{"formula": "TlRuH2F8", "sg": "C2/m", "xc": "r2SCAN+rVV10", "electron mass (along a) [m_e]": 12, "electron mass (along b) [m_e]": 29}
{"formula": "C16H16N2", "sg": "P21/c", "xc": "r2SCAN+rVV10", "electron mass (at 4° from a) [m_e]": 2.8, "electron mass (along b) [m_e]": 6.1, "electron mass (at 4° from the normal to the ab plane) [m_e]": 15}
{"formula": "ZnIBr2", "sg": "P1", "xc": "r2SCAN+rVV10", "electron mass (at 18° from the normal to the ac plane) [m_e]": 2.1, "electron mass (at 7° from a) [m_e]": 7.7}
{"formula": "Rb2H2Te", "sg": "C2/c", "xc": "r2SCAN+rVV10", "electron mass (along b) [m_e]": 0.97, "electron mass (at 11° from the normal to the bc plane) [m_e]": 1.0, "electron mass (at 11° from c) [m_e]": 1.2}
{"formula": "C9H7I2Mo", "sg": "P-1", "xc": "r2SCAN+rVV10", "electron mass (at 12° from a) [m_e]": 2.0, "electron mass (at 17° from the normal to the ab plane) [m_e]": 2.9, "electron mass (at 13° from b) [m_e]": 6.0}
{"formula": "YSb3Se6", "sg": "P21/m", "xc": "r2SCAN+rVV10", "electron mass (along b) [m_e]": 0.24, "electron mass (at 17° from the normal to the ab plane) [m_e]": 0.34, "electron mass (at 17° from a) [m_e]": 2.3}
{"formula": "BCl3 (boron trichloride)", "sg": "P63/m", "xc": "r2SCAN+rVV10", "electron mass (in the ab plane) [m_e]": 2.0, "electron mass (along c) [m_e]": 5.3}
{"formula": "Y4MnS7", "sg": "Cm", "xc": "r²SCAN", "electron mass (along b) [m_e]": 0.35, "electron mass (at 4° from a) [m_e]": 0.70, "electron mass (at 4° from the normal to the ab plane) [m_e]": 2.5}
{"formula": "FrNb(PO4)2", "sg": "C2/m", "xc": "r²SCAN", "electron mass (along b) [m_e]": 0.74, "electron mass (along a) [m_e]": 2.1, "electron mass (normal to the ab plane) [m_e]": 27}
{"formula": "SrFe2F6", "sg": "C2/m", "xc": "r2SCAN+U", "electron mass (at 13° from a) [m_e]": 0.58, "electron mass (along b) [m_e]": 0.60, "electron mass (at 13° from the normal to the ab plane) [m_e]": 0.73}
{"formula": "Li4MnSnW2O12", "sg": "P1", "xc": "r2SCAN+U", "electron mass (at 16° from [1−10]) [m_e]": 0.55, "electron mass (at 20° from [110]) [m_e]": 0.71}
{"formula": "Rb2Zr3OF12", "sg": "R-3m", "xc": "r²SCAN", "electron mass (in the ab plane) [m_e]": 37}
{"formula": "Ba8As5F", "sg": "I-4", "xc": "r2SCAN+rVV10", "electron mass (in the ab plane) [m_e]": 0.92, "electron mass (along c) [m_e]": 0.27}
{"formula": "Ba2HfO4", "sg": "Pbam", "xc": "r²SCAN", "electron mass (along c) [m_e]": 0.33, "electron mass (along a) [m_e]": 0.92, "electron mass (along b) [m_e]": 1.0}
{"formula": "ThZrGe2O8", "sg": "I-4m2", "xc": "r²SCAN", "electron mass (in the ab plane) [m_e]": 0.58, "electron mass (along c) [m_e]": 0.54}
{"formula": "LaPuN3", "sg": "P-1", "xc": "r²SCAN", "electron mass (at 13° from [011]) [m_e]": 1.1, "electron mass (at 17° from [11−1]) [m_e]": 1.4, "electron mass (at 15° from [1−11]) [m_e]": 3.2}
{"formula": "BiFe2Cl8", "sg": "C2/m", "xc": "r2SCAN+U+rVV10", "electron mass (at 10° from c) [m_e]": 3.2, "electron mass (along b) [m_e]": 10, "electron mass (at 10° from the normal to the bc plane) [m_e]": 27}
{"formula": "ReI3", "sg": "P21/m", "xc": "r2SCAN+rVV10", "electron mass (along b) [m_e]": 5.7, "electron mass (at 9° from a) [m_e]": 6.1, "electron mass (at 9° from the normal to the ab plane) [m_e]": 28}
{"formula": "GaPOS3", "sg": "P1", "xc": "r²SCAN", "electron mass (at 25° from [101]) [m_e]": 0.68, "electron mass (at 18° from b) [m_e]": 1.1, "electron mass (at 6° from [1−1−1]) [m_e]": 1.9}
{"formula": "Rb3UNp2S6", "sg": "C2/m", "xc": "r2SCAN+rVV10", "electron mass (along a) [m_e]": 0.28, "electron mass (along b) [m_e]": 0.29, "electron mass (normal to the ab plane) [m_e]": 0.75}
{"formula": "KCdSbCl6", "sg": "P312", "xc": "r2SCAN+rVV10", "electron mass (in the ab plane) [m_e]": 1.4, "electron mass (along c) [m_e]": 1.3}
{"formula": "Na2MoBr6", "sg": "R-3", "xc": "r2SCAN+U+rVV10", "electron mass (in the ab plane) [m_e]": 1.6, "electron mass (along c) [m_e]": 1.7}
{"formula": "KLi6IrO6", "sg": "R-3m", "xc": "r²SCAN", "electron mass (in the ab plane) [m_e]": 16, "electron mass (along c) [m_e]": 21}
{"formula": "Na3Tl2I5", "sg": "R-3m", "xc": "r2SCAN+rVV10", "electron mass (in the ab plane) [m_e]": 0.70, "electron mass (along c) [m_e]": 0.60}
{"formula": "Rb3GaP2", "sg": "Ibam", "xc": "r2SCAN+rVV10", "electron mass (along a) [m_e]": 0.17, "electron mass (along b) [m_e]": 0.22, "electron mass (along c) [m_e]": 0.25}
{"formula": "K2MnSe2", "sg": "Ibam", "xc": "r2SCAN+rVV10", "electron mass (along a) [m_e]": 0.39, "electron mass (along c) [m_e]": 0.43, "electron mass (along b) [m_e]": 0.46}
{"formula": "PaHfMoO6", "sg": "P-31c", "xc": "r2SCAN+U", "electron mass (in the ab plane) [m_e]": 22, "electron mass (along c) [m_e]": 33}
{"formula": "InBr2F", "sg": "C2/m", "xc": "r2SCAN+rVV10", "electron mass (along b) [m_e]": 0.44, "electron mass (at 2° from the normal to the ab plane) [m_e]": 0.52, "electron mass (at 2° from a) [m_e]": 0.57}
{"formula": "ScH2Br", "sg": "R-3m", "xc": "r2SCAN+rVV10", "electron mass (in the ab plane) [m_e]": 0.89, "electron mass (along c) [m_e]": 1.2}
{"formula": "LuTa7O19", "sg": "P-6c2", "xc": "r²SCAN", "electron mass (in the ab plane) [m_e]": 7.1, "electron mass (along c) [m_e]": 1.7}
{"formula": "PuO2(SO4) (plutonyl sulfate)", "sg": "P21/c", "xc": "r²SCAN", "electron mass (at 17° from [10−1]) [m_e]": 6.7, "electron mass (along b) [m_e]": 36}
{"formula": "Sr6YSc(BO3)6", "sg": "R-3", "xc": "r²SCAN", "electron mass (in the ab plane) [m_e]": 5.4, "electron mass (along c) [m_e]": 5.0}